Relaxed structures from a DFT study of an O vacancy near the interface of amorphous SiO2 on amorphous InGaZnO4 (model 2)

They can include metastable forms and reference structures, such as a clean host or a free molecule. Learned potentials proposed many of the starting structures, and made any amorphous part.

A reaction's end (Ga20H2In20O149SSi35Zn20), relaxed in r2SCAN:
247
Lattice="11 0 0 0 11 0 0 0 26.7144" pbc="T T T"
O 4.719 3.191 0.005
In 10.969 9.05 0.032
In 8.391 5.871 0.117
O 3.453 9.095 0.053
Zn 8.997 1.187 0.247
O 6.97 1.506 0.182
Zn 10.698 3.549 0.638
O 7.195 4.023 0.576
O 6.62 6.956 0.708
O 6.772 9.53 0.88
Zn 5.875 0.219 0.971
O 9.727 10.557 0.968
Ga 2.517 10.533 1.09
Zn 2.656 7.593 1.216
O 9.693 7.805 1.233
O 3.942 6.279 1.703
O 4.209 0.044 1.766
O 9.516 2.428 1.788
Zn 2.324 2.563 1.775
O 1.443 9.178 1.808
O 1.002 4.086 2.031
O 9.069 5.364 2.085
O 1.606 0.851 2.151
In 8.471 9.258 2.237
Zn 10.703 6.611 2.34
Zn 10.549 0.75 2.445
In 7.889 3.485 2.586
In 5.706 6.708 2.6
O 1.481 6.861 2.95
O 3.517 3.345 2.998
In 2.829 5.273 3.189
O 6.606 2.032 3.346
O 7.468 7.683 3.428
Ga 4.574 10.283 3.441
O 8.943 10.85 3.51
Ga 1.676 8.614 3.638
O 6.752 5.125 3.668
O 3.581 8.76 3.693
In 0.068 3.625 3.837
Ga 8.495 6.034 3.824
O 6.374 10.216 3.756
Zn 4.831 2.42 4.016
O 0.156 1.643 4.242
Zn 1.925 0.848 4.259
Ga 7.377 0.697 4.398
O 9.138 4.129 4.386
O 10.07 6.813 4.378
O 3.878 0.645 4.472
O 4.447 6.283 4.457
O 0.949 10.033 4.621
Zn 10.068 0.097 5.147
O 1.579 4.682 5.056
Zn 6.917 8.717 5.119
Ga 5.758 5.222 5.364
Ga 3.764 7.729 5.498
O 1.866 7.815 5.547
O 8.628 1.403 5.622
O 4.629 3.662 5.613
In 0.293 6.404 6.033
O 5.047 9.042 5.99
O 8.382 9.618 6.033
Ga 2.8 3.63 6.087
O 6.177 1.02 6.233
O 2.367 1.819 6.224
O 6.695 6.872 6.174
In 8.968 3.328 6.376
In 4.324 0.081 6.494
O 7.042 4.365 6.481
Ga 1.145 9.54 6.464
O 10.992 0.009 6.927
O 9.556 5.438 7.055
O 4.061 6.676 7.126
Zn 6.079 2.781 7.179
O 10.878 3.106 7.242
Zn 7.864 0.531 7.275
Ga 0.868 1.569 7.336
O 2.728 9.912 7.3
Ga 7.786 5.962 7.364
O 10.938 8.355 7.41
Ga 9.161 8.974 7.52
Zn 5.574 7.864 7.572
O 2.841 4.078 7.859
O 8.044 2.4 8.149
O 1.111 6.128 8.112
Zn 10.868 4.616 8.444
Ga 2.974 5.882 8.358
O 8.361 7.594 8.479
O 4.446 0.641 8.592
O 8.515 10.313 8.696
Zn 3.374 2.431 8.807
O 1.618 1.548 9.013
O 5.402 3.138 8.958
O 7.164 5.554 9.107
O 5.492 8.878 9.14
Ga 0.743 7.826 9.172
In 3.531 9.785 9.246
O 2.666 7.705 9.592
Ga 8.611 2.821 9.844
Ga 5.723 4.712 9.831
Zn 10.076 10.753 9.84
Ga 8.765 6.363 9.934
O 0.677 9.612 9.896
O 9.524 4.524 10.03
O 3.934 5.449 10.017
O 10.009 1.674 10.21
In 7.296 9.163 10.166
In 5.523 1.319 10.296
O 10.569 6.947 10.303
Ga 0.75 2.179 10.499
O 3.709 2.456 10.845
O 1.304 3.927 10.889
O 7.322 2.239 11.092
Ga 3.58 7.106 11.2
Zn 0.047 5.307 11.31
O 3.558 10.746 11.253
Ga 3.151 4.187 11.367
O 8.031 7.344 11.374
O 9.016 10.027 11.389
O 6.342 10.639 11.417
O 5.989 4.799 11.631
O 5.27 7.625 11.849
In 1.523 10.074 11.756
O 1.136 1.159 11.949
O 2.71 5.806 12.333
O 2.737 8.41 12.353
In 8.059 0.699 12.51
In 4.759 9.536 12.515
In 9.376 8.447 12.727
In 3.017 1.536 12.758
Zn 6.182 3.279 12.774
In 6.752 6.32 12.833
O 10.715 6.394 12.941
O 3.964 3.543 13.071
Zn 1.468 7.263 13.333
O 0.323 9.067 13.422
O 6.229 1.544 13.636
O 9.102 2.249 13.551
H 10.432 5.907 13.743
O 7.528 4.421 13.822
O 2.176 10.812 13.886
O 8.53 10.236 14.017
O 8.233 7.295 14.126
In 3.532 5.205 14.228
O 5.158 10.262 14.353
Si 8.544 3.373 14.529
O 5.285 6.393 14.485
Si 1.006 10.031 14.629
Si 5.421 0.754 14.805
O 2.057 3.36 14.881
O 3.952 1.559 14.979
O 2.197 6.596 15.125
H 1.146 3.529 15.229
O 10.805 10.878 15.282
Si 9.279 10.349 15.445
S 10.282 4.439 15.498
Si 8.175 7.664 15.715
O 1.537 9.046 15.797
Si 3.167 2.649 15.869
O 7.829 2.773 15.865
Si 5.316 7.286 15.861
O 4.059 8.283 15.91
O 6.659 8.138 16.033
O 9.267 8.813 16.027
O 4.186 3.91 16.187
Si 2.525 7.839 16.152
O 6.07 0.899 16.286
O 8.608 0.301 16.543
Si 7.522 1.456 16.743
O 8.41 6.403 16.7
O 2.428 2.048 17.123
O 5.123 6.212 17.062
Si 9.477 5.352 17.293
Si 4.845 4.698 17.492
O 2.371 7.47 17.705
O 6.185 4.014 17.975
O 8.779 4.261 18.24
O 10.536 6.143 18.234
O 0.429 0.779 18.299
O 7.564 1.89 18.302
Si 1.721 1.755 18.539
O 3.733 4.619 18.642
Si 7.485 3.442 18.747
O 1.24 3.144 19.203
Si 2.522 7.831 19.273
O 9.793 9.706 19.298
O 2.836 0.999 19.441
Si 10.72 0.028 19.558
O 2.996 9.347 19.555
Si 10.82 6.499 19.811
O 1.093 7.481 19.924
O 3.614 6.883 19.969
Si 3.8 5.297 20.126
O 7.36 3.614 20.334
O 9.815 1.107 20.371
Si 2.553 10.684 20.36
O 9.633 7.372 20.502
O 0.955 10.602 20.532
Si 1.198 3.897 20.645
O 0.089 5.085 20.576
O 5.254 5.121 20.736
Si 9.234 8.94 20.66
O 2.631 4.586 20.971
O 7.644 9.02 21.002
Si 6.437 4.317 21.466
O 0.958 2.743 21.749
Si 9.33 0.562 21.828
O 3.242 10.884 21.788
O 7.71 0.517 21.912
O 9.802 9.958 21.851
Si 7.156 10.001 22.232
O 5.734 3.142 22.311
O 7.261 5.373 22.329
O 5.561 9.897 22.268
O 9.99 1.491 22.964
Si 4.317 10.651 22.966
Si 0.424 2.228 23.184
O 8.711 7.395 23.346
O 9.586 5.004 23.406
O 4.871 1.026 23.609
Si 8.207 5.856 23.55
Si 5.242 2.589 23.722
O 7.767 9.725 23.711
O 1.345 1.201 24.047
O 3.667 9.774 24.145
O 3.879 3.332 24.24
O 0.447 3.486 24.175
O 0.921 5.998 24.285
Si 8.804 8.654 24.37
Si 10.749 4.892 24.498
O 6.418 2.886 24.803
O 3.231 7.267 24.826
O 10.254 9.14 24.805
O 7.535 5.635 24.969
Si 3.929 8.663 25.292
Si 2.024 6.354 25.415
O 5.538 8.459 25.396
Si 1.154 1.273 25.675
Si 3.409 3.51 25.776
O 8.097 8.191 25.778
O 2.682 4.935 25.971
O 10.206 4.913 26.043
O 10.741 1.869 26.182
O 2.341 2.337 26.287
O 1.458 10.806 26.27
Si 6.338 2.967 26.427
Si 6.667 8.305 26.522
O 1.277 7.168 26.593

A reaction's end (Ga20H2In20O149SSi35Zn20), relaxed in r2SCAN:
247
Lattice="11 0 0 0 11 0 0 0 26.7144" pbc="T T T"
O 4.788 3.185 0.013
In 8.434 5.865 0.115
In 0.039 9.047 0.074
O 3.537 9.091 0.125
Zn 9.063 1.189 0.247
O 7.043 1.507 0.201
Zn 10.754 3.555 0.615
O 7.254 4.022 0.589
O 6.659 6.945 0.727
O 6.83 9.534 0.915
Zn 5.956 0.241 1.043
O 9.783 10.564 0.981
Ga 2.578 10.541 1.105
Zn 2.713 7.601 1.254
O 9.759 7.82 1.286
Zn 2.377 2.56 1.733
O 3.981 6.254 1.701
O 4.264 0.059 1.793
O 9.586 2.449 1.805
O 1.483 9.195 1.821
O 1.056 4.094 2.008
O 9.114 5.363 2.095
O 1.659 0.858 2.16
In 8.519 9.247 2.254
Zn 10.597 0.736 2.441
Zn 10.741 6.581 2.355
In 7.924 3.467 2.589
In 5.742 6.675 2.602
O 1.514 6.856 2.94
O 3.543 3.326 2.989
In 2.846 5.252 3.167
O 6.629 1.998 3.306
O 7.499 7.655 3.433
Ga 4.6 10.252 3.45
O 8.956 10.845 3.503
Ga 1.676 8.601 3.644
O 6.786 5.095 3.653
O 3.585 8.74 3.693
O 6.4 10.189 3.748
In 0.073 3.594 3.767
Ga 8.527 6.019 3.833
Zn 4.854 2.381 3.991
O 0.171 1.63 4.229
Zn 1.952 0.836 4.258
Ga 7.388 0.685 4.401
O 9.176 4.122 4.39
O 4.471 6.263 4.443
O 10.096 6.788 4.42
O 3.912 0.611 4.484
O 0.956 10.018 4.615
O 1.567 4.664 5.005
Zn 10.08 0.074 5.124
Zn 6.934 8.689 5.104
Ga 5.775 5.175 5.336
Ga 3.753 7.708 5.476
O 1.846 7.787 5.541
O 8.663 1.403 5.593
O 4.636 3.639 5.559
Ga 2.804 3.611 6.003
O 5.066 9.003 5.96
O 8.414 9.568 6.002
O 2.349 1.812 6.139
In 0.287 6.355 6.083
O 6.718 6.824 6.15
O 6.218 0.979 6.175
In 9.037 3.324 6.382
O 7.07 4.325 6.433
In 4.376 0.036 6.49
Ga 1.131 9.509 6.461
O 10.989 10.988 6.894
O 9.558 5.41 7.136
O 4.034 6.653 7.085
Zn 7.906 0.504 7.243
Zn 6.149 2.725 7.177
O 2.742 9.874 7.241
Ga 0.867 1.557 7.271
O 10.914 3.122 7.302
Ga 7.767 5.894 7.368
Zn 5.589 7.771 7.512
O 10.933 8.354 7.463
Ga 9.148 8.925 7.511
O 2.805 4.059 7.761
O 8.05 2.366 8.052
O 1.123 6.142 8.089
Ga 2.952 5.837 8.293
O 8.324 7.569 8.492
O 4.501 0.584 8.56
Zn 10.965 4.588 8.636
Zn 3.413 2.418 8.668
O 8.476 10.264 8.658
O 1.68 1.404 8.9
O 5.373 3.141 8.852
O 7.031 5.569 9.081
O 5.445 8.754 9.071
In 3.543 9.732 9.167
Ga 0.678 7.793 9.253
O 2.6 7.791 9.604
Ga 8.56 2.703 9.77
Ga 5.582 4.671 9.783
Zn 10.022 10.696 9.841
Ga 8.691 6.26 9.936
O 10.027 1.618 10.007
O 3.823 5.487 9.966
O 0.569 9.548 10.05
O 9.327 4.421 10.104
In 7.239 9.019 10.057
O 10.526 6.715 10.229
Ga 0.78 2.146 10.295
O 1.097 3.999 10.449
In 5.153 1.248 10.548
O 3.561 2.588 10.611
O 7.214 2.037 10.873
O 3.556 10.66 11.064
Ga 2.879 4.182 11.213
Ga 3.426 7.138 11.196
O 7.912 7.265 11.331
O 8.886 9.891 11.301
O 6.212 10.428 11.31
Zn 10.797 5.092 11.539
O 5.793 4.717 11.605
O 5.117 7.6 11.85
In 1.557 10.286 11.794
O 1.039 1.279 11.852
O 2.414 5.921 12.197
In 7.773 0.401 12.343
Zn 6.588 3.196 12.431
O 2.67 8.562 12.413
In 4.646 9.523 12.533
In 6.575 6.259 12.758
In 9.229 8.439 12.75
O 5.664 1.586 12.947
O 3.094 3.55 12.946
O 10.513 6.709 12.924
O 8.771 1.879 13.254
Zn 1.326 7.444 13.294
O 0.212 9.243 13.402
O 7.743 4.33 13.533
In 1.647 2.232 13.627
S 10.809 3.973 13.726
H 10.241 6.218 13.717
O 8.338 10.091 13.983
O 1.74 0.211 14.06
Si 8.819 3.235 14.079
O 7.971 7.252 14.073
In 3.11 5.184 14.189
O 5.169 10.409 14.267
Si 5.244 1 14.414
O 5.065 6.122 14.371
Si 0.752 10.136 14.699
O 3.824 1.617 14.938
O 1.982 6.76 15.065
O 6.324 1.552 15.48
O 2.353 3.688 15.459
Si 8.936 10.233 15.49
O 10.477 10.742 15.453
O 8.59 2.881 15.666
Si 8.084 7.364 15.699
O 1.579 9.222 15.731
Si 5.097 6.945 15.793
O 4.057 8.184 15.768
Si 3.345 2.617 16.122
Si 2.473 7.945 16.091
O 8.873 8.719 16.096
O 6.56 7.403 16.246
O 8.897 6.116 16.315
Si 7.635 1.765 16.389
O 8.251 0.278 16.497
O 4.681 3.294 16.709
H 10.944 4.725 16.742
O 4.436 5.904 16.846
O 2.471 1.806 17.186
Si 9.842 5.39 17.431
Si 4.932 4.584 17.625
O 2.3 7.69 17.67
O 7.37 2.291 17.9
O 6.492 4.758 17.942
O 9.02 4.32 18.328
O 0.441 0.806 18.434
O 10.399 6.513 18.46
Si 1.774 1.746 18.62
Si 7.558 3.734 18.623
O 4.044 4.368 18.938
O 1.355 3.191 19.233
Si 2.586 7.874 19.25
O 9.822 9.732 19.459
O 2.853 1.023 19.593
O 3.072 9.366 19.64
Si 10.753 0.054 19.69
O 3.726 6.85 19.738
Si 10.89 6.62 19.997
O 1.246 7.486 20.05
O 7.248 3.684 20.205
Si 3.894 5.33 20.234
O 9.835 1.146 20.481
Si 2.587 10.68 20.459
O 0.119 5.118 20.592
O 0.989 10.587 20.644
Si 1.257 3.96 20.667
O 9.812 7.479 20.849
Si 9.311 9.009 20.857
O 2.639 4.727 21.041
O 5.259 5.306 21.053
O 7.713 9.066 21.154
Si 6.49 4.359 21.472
O 1.009 2.806 21.779
O 3.274 10.862 21.889
Si 9.352 0.649 21.953
O 9.846 10.062 22.027
O 7.734 0.575 22.062
O 5.85 3.138 22.314
O 7.457 5.321 22.297
O 5.611 9.906 22.386
Si 7.202 10.046 22.367
O 10.018 1.62 23.051
Si 4.361 10.674 23.05
Si 0.49 2.297 23.218
O 9.719 5.058 23.427
O 8.737 7.42 23.405
Si 8.306 5.854 23.557
O 4.916 1.064 23.654
Si 5.328 2.617 23.725
O 7.813 9.758 23.848
O 1.396 1.225 24.049
O 3.974 3.384 24.244
O 0.57 3.533 24.238
O 1.025 6.045 24.308
O 3.716 9.829 24.256
Si 8.857 8.658 24.44
Si 10.859 4.941 24.531
O 6.502 2.89 24.816
O 3.327 7.288 24.874
O 10.315 9.129 24.862
O 7.61 5.594 24.961
Si 2.118 6.376 25.45
O 5.614 8.483 25.428
Si 4.005 8.685 25.353
Si 1.224 1.28 25.676
Si 3.487 3.526 25.776
O 8.169 8.153 25.848
O 2.76 4.947 25.999
O 10.289 4.96 26.068
O 10.811 1.871 26.199
O 2.414 2.349 26.284
O 1.537 10.817 26.277
Si 6.406 2.962 26.433
O 1.352 7.179 26.622
Si 6.726 8.307 26.562
